compound, space group, system, theory, volume [Å^3/atom]
In₃RbNa₂BiAs, "P3m1, no. 156", -, DFT (r2SCAN), 34.8
Rb₂LiSbF₆, "Fm-3m, no. 225", -, rVV10, 16.0
Ca₂TiO₄, "I4/mmm, no. 139", -, MACE-MPA-0 (machine-learned potential), 12.7
Au₃Ag₄Cu₂In₃, "P3m1, no. 156", -, SevenNet-l3i5 (machine-learned potential), 18.5
Li12As2BiP, Imm2, -3.6% uniaxial strain along [010], DFT (r2SCAN), 16.1
PbGe₃Te₄, "R3m, no. 160", -, DFT (r2SCAN), 31.0
VFe₅S₈, "Pm, no. 6", -1.6% biaxial strain in the (001) plane, DFT (PBEsol), 14.5
NiPdIn₂, "Pmm2, no. 25", -0.5% biaxial strain in the (001) plane, MACE-MPA-0 (machine-learned potential), 16.7
MgTiCu₄, "F-43m, no. 216", -, DFT (r2SCAN), 13.6
ScAsO₃, "R3m, no. 160", -, DFT-LDA, 13.8
Cs₂SnCl₂At₂, "I4/mmm, no. 139", at 0.5 GPa, SCAN, 42.2
HfWO₅, "C2/m, no. 12", +0.5% uniaxial strain along [001], PET-OMAD-S (machine-learned potential), 14.0
Ta₇Co₆ μ phase, -, +1% uniaxial strain along [0001], EAM (force field), 14.7
Eu₂Pd₂Ag, "C2/c, no. 15", -, DFT (r2SCAN), 22.9
RbCrSnSe₄, "P1, no. 1", -, DFT (PBEsol), 28.5
Cu₂B₂S₃Se, "Pc, no. 7", +1.5% uniaxial strain along [100], PET-MAD-S 1.6 (machine-learned potential), 14.9